Task: estimate the HISS result for oxygen vacancy in amorphous In–Ga–Zn–O (In:Ga:Zn = 3:2:1) (sample of 32 electron-trapping sites, Fermi energy at the conduction band edge) (remark: a learned potential made the glass; not checked against measurements).
Answer: share of sites whose stable charge is 0 59 % and share of sites whose stable charge is +2 41 %

Task: estimate the LAK on r²SCAN geometries result for an O atom (bonded to 2 In and 2 Zn; 3.80 Å from the defect) at interstitial H (charge -1; as H on metal; nearest metals In at 1.8 Å, In at 1.9 Å, Zn at 2.2 Å, Zn at 2.9 Å and Zn at 3.2 Å) in amorphous indium gallium zinc oxide with an atomic ratio of In:Ga:Zn = 1:1:2 (remark: such values missed their lab check; a learned potential made the glass; usually not the lowest form at this charge; includes a lasting rearrangement of the glass).
Answer: quadrupole coupling C_Q of ¹⁷O 2.50 MHz